Calculations on Y4Zr (I4/m, #87) with DFT-r2SCAN yield a saturation magnetization of 0.010 T and a spin polarization at EF of -7 %.

With DFT-r2SCAN, we obtain for MgRh6SiSb3 (P-6m2) a bulk modulus B of 173 GPa.

Calculations on Ti2Zn2C (R-3m, #166) with DFT-r2SCAN yield a reflection dip wavelength λ_dip of 440 nm and a reflectance at the dip of 52 %.

With DFT-r2SCAN, we obtain for Ti3MnIr2 (P4/mmm) a lightness in the CIE L*a*b* color space of 80, an a* (CIELAB colour) of -1, a CIE 1976 b* coordinate of 2 and a CIELAB chroma C* of 2.

With DFT-r2SCAN, we obtain for NaZnAs (P4/nmm) a K/μ of 1.71, a compressional wave velocity of 4.16 km/s, a vt of 2.38 km/s, an average speed of sound of 2.65 km/s, a Debye characteristic temperature of 290 K and an amorphous limit of the lattice thermal conductivity of 0.67 W m-1 K-1.

Calculations on Pd3PtBi2 (Immm, #71) with DFT-r2SCAN yield a ρλ product along the least favorable axis of 18.8 ×10⁻¹⁶ Ω m².

Calculations on Ba2MnSnO6 (Fm-3m) with r2SCAN+U shifted to the HSE06 gap yield a long-wavelength index of refraction of 2.33, a high-frequency dielectric constant ε∞ of 5.45, a 589 nm refractive index of 2.54, a direct optical absorption onset E_onset at 1 μm⁻¹ of 2.49 eV, a calculated energy difference ΔE (absorption onset minus band gap) of 0.90 eV and a direct optical absorption onset E_onset at 10 μm⁻¹ of 2.92 eV.

With DFT-r2SCAN, we obtain for Cr2CoC (Pnma, #62) a bulk modulus B of 175 GPa.